First-principles data

[r2SCAN+rVV10 shifted to the HSE06 gap] RbAuS3 (No. 15): RI at 589 nm (along b) = 2.26, principal index of refraction at λ = 589 nm with vibration direction 6° from c = 2.32, refractive index nearly perpendicular to (100) at a wavelength of 589 nm = 2.72
[r2SCAN shifted to the HSE06 gap] Tl2Cr2SnS6 (No. 162): ordinary refractive index at 589 nm = 3.35, n (E ∥ c, λ = 589 nm) = 3.18
[r2SCAN shifted to the HSE06 gap+SOC] Bi2CdO2Se2 (No. 137): ordinary refractive index at 589 nm = 3.92, n (E ∥ c, λ = 589 nm) = 3.41
[r2SCAN shifted to the HSE06 gap] CdAl2B28 (No. 1): principal index of refraction at λ = 589 nm with vibration direction 36° from c = 3.26, refractive index nearly perpendicular to (100) at a wavelength of 589 nm = 3.32, refractive index at 589 nm in a direction 23° from the b axis = 3.42
[r2SCAN shifted to the HSE06 gap+SOC] Bi2InTaO7 (Imma): a-axis refractive index at 589 nm = 2.62, RI at 589 nm (along b) = 2.58, n (E ∥ c, λ = 589 nm) = 2.56
[r2SCAN shifted to the HSE06 gap] CsRbPdF6 (No. 156): ordinary refractive index at 589 nm = 1.66, n (E ∥ c, λ = 589 nm) = 1.64
[r2SCAN+rVV10 shifted to the HSE06 gap] Cs3ZnCl5 (No. 140): ordinary refractive index at 589 nm = 1.68, n (E ∥ c, λ = 589 nm) = 1.67
[r2SCAN+rVV10 shifted to the HSE06 gap] CdSn2Cl6 (C2/m): refractive index at 589 nm in a direction 33° from the a axis = 2.18, principal index of refraction at λ = 589 nm with vibration direction 33° from c = 2.21, RI at 589 nm (along b) = 2.26
[r2SCAN shifted to the HSE06 gap] Pt2ZrO6 (No. 162): ordinary refractive index at 589 nm = 2.70, n (E ∥ c, λ = 589 nm) = 2.51
[r2SCAN+rVV10 shifted to the HSE06 gap] RuHBr4 (No. 15): principal index of refraction at λ = 589 nm with vibration direction 27° from c = 1.67, principal refractive index at 589 nm approximately along b* = 2.42, refractive index at 589 nm in a direction 31° from the a axis = 2.43
[r2SCAN+rVV10 shifted to the HSE06 gap] C8H6MoO3 (P21/c): n (E ∥ c, λ = 589 nm) = 1.90, RI at 589 nm (along b) = 2.01, n(589 nm) for E ⊥ bc = 2.01
[r2SCAN shifted to the HSE06 gap] orthorhombic Zr2WO4(PO4)2: a-axis refractive index at 589 nm = 1.76, RI at 589 nm (along b) = 1.77, n (E ∥ c, λ = 589 nm) = 1.76
[r2SCAN shifted to the HSE06 gap] LiAgHfSe3 (No. 11): refractive index at 589 nm in a direction 37° from the a axis = 3.06, principal index of refraction at λ = 589 nm with vibration direction 48° from c = 3.19, RI at 589 nm (along b) = 4.02
[r2SCAN+U shifted to the HSE06 gap] NaFeF3 (No. 63): a-axis refractive index at 589 nm = 1.50, RI at 589 nm (along b) = 1.49, n (E ∥ c, λ = 589 nm) = 1.49
[r2SCAN shifted to the HSE06 gap+SOC] RhTe6Cl3 (No. 167): ordinary refractive index at 589 nm = 3.89, n (E ∥ c, λ = 589 nm) = 4.27
[r2SCAN shifted to the HSE06 gap] Sr2Ru3O10 (No. 2): principal index of refraction at λ = 589 nm with vibration direction 9° from c = 3.29, refractive index at 589 nm in a direction 36° from the b axis = 3.38, refractive index at 589 nm in a direction 34° from the a axis = 3.62
[r2SCAN+rVV10 shifted to the HSE06 gap] NbS2Cl2 (C2/m): n(589 nm, E ⊥ ab) = 2.42, a-axis refractive index at 589 nm = 2.55, RI at 589 nm (along b) = 2.75
[r2SCAN+U shifted to the HSE06 gap] Sn2VF6 (No. 15): refractive index at 589 nm in a direction 33° from the a axis = 1.86, RI at 589 nm (along b) = 1.87, principal index of refraction at λ = 589 nm with vibration direction 46° from c = 1.91
[r2SCAN shifted to the HSE06 gap] Na2LiPdF6 (No. 14): refractive index at 589 nm in a direction 5° from the a axis = 1.59, RI at 589 nm (along b) = 1.62, refractive index (589 nm, nearly ⊥ ab plane) = 1.64
[r2SCAN shifted to the HSE06 gap] Ca2LaVN4 (No. 31): a-axis refractive index at 589 nm = 2.66, RI at 589 nm (along b) = 2.57, n (E ∥ c, λ = 589 nm) = 2.53
[r2SCAN shifted to the HSE06 gap] TlSbF4 (No. 14): principal index of refraction at λ = 589 nm with vibration direction 28° from c = 1.77, RI at 589 nm (along b) = 1.82, refractive index at 589 nm in a direction 19° from the a axis = 1.83
[r2SCAN shifted to the HSE06 gap] Y3AmS6 (No. 11): refractive index (589 nm, nearly ⊥ ab plane) = 1.98, RI at 589 nm (along b) = 2.15, refractive index at 589 nm in a direction 4° from the a axis = 2.67
[r2SCAN shifted to the HSE06 gap] TlBa2AcO5 (No. 36): a-axis refractive index at 589 nm = 2.10, RI at 589 nm (along b) = 2.13, n (E ∥ c, λ = 589 nm) = 2.13
[r2SCAN shifted to the HSE06 gap] GdCu2ScO2Se2 (P4mm): ordinary refractive index at 589 nm = 3.02, n (E ∥ c, λ = 589 nm) = 2.89